Calculated properties

- Ge1 Ti1 Zr1 (#189): r²SCAN occupation n_4p per Ge atom 3.2, normalized first moment of the occupied Ge 4p projected density of states about EF -2.75 eV
- Co2 O9 Rh1 Sr3 (#5): r2SCAN+U principal component of the electric field gradient at the cobalt site 14.4 ×10²¹ V/m², EFG asymmetry (Co) 0.21, unsigned quadrupole coupling constant (QCC) of Co 146 MHz, max. NQR freq. (Co) 31.1 MHz, principal component of the electric field gradient at the rhodium site -2.23 ×10²¹ V/m², EFG asymmetry (Rh) 0.02